Calculated properties

| Compound | Theory | Remark | Thermochemical threshold energy at 0 K [eV] |
|---|---|---|---|
| the gas-phase dissociative electron attachment e⁻ + Zr(NCO)4 → Zr(NCO)3⁻ + NCO | r²SCAN-D4//ωB97X-D3(BJ) | not checked against measurements; a ground state's spin is unsure | 3.68 |
| dissociative electron attachment to gas-phase IrO2Br yielding O⁻ and IrOBr | ωB97M-V//ωB97X-D3(BJ) | not checked against measurements; unsure, as CCSD(T) disagrees | 3.24 |
| electron-attachment-induced fragmentation of vapor-phase HfBr3 into HfBr2⁻ and neutral Br | PBE0-D3(BJ)//ωB97X-D3(BJ) | not checked against measurements | 3.21 |
| gas-phase dissociative electron attachment e⁻ + TaEtCl → TaCl + C2H5⁻ | B2GP-PLYP-D3(BJ)//ωB97X-D3(BJ) | not checked against measurements; a ground state's spin is unsure; spin-contaminated | 3.61 |
| the gas-phase dissociative electron attachment e⁻ + GaHF2 → GaF2⁻ + H | B2GP-PLYP-D3(BJ)//ωB97X-D3(BJ) | not checked against measurements | 0.50 |
| gas-phase dissociative ionization e⁻ + TiCl4(NMe3) → TiCl4 + NMe3⁺ + 2 e⁻ | ωB97M-V//ωB97X-D3(BJ) | not checked against measurements | 8.45 |
| the gas-phase dissociative ionization e⁻ + HOCl → OH + Cl⁺ + 2 e⁻ | r²SCAN-D4//ωB97X-D3(BJ) | not checked against measurements | 15.31 |
| the gas-phase dissociative ionization e⁻ + IF3 → IF2⁺ + F + 2 e⁻ | ωB97M-V//ωB97X-D3(BJ) | not checked against measurements | 12.83 |
| gas-phase ion-pair formation e⁻ + CoCl2(OMe2) → CoCl(OMe2)⁺ + Cl⁻ + e⁻ | PBE0-D3(BJ)//ωB97X-D3(BJ) | not checked against measurements | 7.38 |
| gas-phase dissociative ionization e⁻ + Ti(NH2)3(NMe2) → Ti(NH2)2(NMe2)⁺ + NH2 + 2 e⁻ | B2GP-PLYP-D3(BJ)//ωB97X-D3(BJ) | not checked against measurements | 9.67 |
| dissociative electron attachment to gas-phase BHFCl yielding H⁻ and BFCl | r²SCAN-D4//ωB97X-D3(BJ) | not checked against measurements | 3.61 |
| formation of the NClBr⁺/Cl⁻ ion pair in electron collisions with free NCl2Br molecules | ωB97M-V//ωB97X-D3(BJ) | not checked against measurements | 7.76 |